Within HSE06, ZnIr2Ge in Fm-3m is found to have a density of states within about 0.2 eV of the Fermi level of 0.157 states/eV per atom.
Co4PtCu in Pmm2 was studied in BEEF-vdW, where its density of states within about 0.2 eV of the Fermi level equals 1.008 states/eV per atom, its spin polarisation near the Fermi level equals -67.52 % and its largest spin moment on one atom equals 1.810 μB.
Within rSCAN, MnAu2Ga in Fm-3m (lattice parameters set to MnRh2Ga values) is found to have a density of states within about 0.2 eV of the Fermi level of 0.306 states/eV per atom, a mean Fermi velocity of 9.644 10⁵ m/s, a spin polarisation near the Fermi level of -17.49 % and a largest spin moment on one atom of 3.690 μB.
β-Cr2N in P-31m (uniaxially strained by +2% along [1-100]) was studied in r2SCAN, where its density of states within about 0.2 eV of the Fermi level equals 0.989 states/eV per atom, its energy relative to the unstrained cell equals 3.744 meV/atom and its uniaxial stress, positive in tension equals 6.727 GPa.
NbAu2 in Immm was studied in r2SCAN, where its density of states within about 0.2 eV of the Fermi level equals 0.455 states/eV per atom and its mean Fermi velocity equals 4.550 10⁵ m/s.
Mg4PdHg2 in R-3m (lattice parameters set to Mg4PdZn2 values) was studied in HSE06, where its density of states within about 0.2 eV of the Fermi level equals 0.256 states/eV per atom.
Within PBEsol, Co3CuAl3 in R3m (remark: doubtful) is found to have a density of states within about 0.2 eV of the Fermi level of 0.715 states/eV per atom, a spin polarisation near the Fermi level of -34.87 % and a largest spin moment on one atom of 1.701 μB.
Within PBEsol, Mn3Au4In in I4/mmm (remark: not the ground state) is found to have a density of states within about 0.2 eV of the Fermi level of 0.511 states/eV per atom, a spin polarisation near the Fermi level of -36.43 % and a largest spin moment on one atom of 3.884 μB.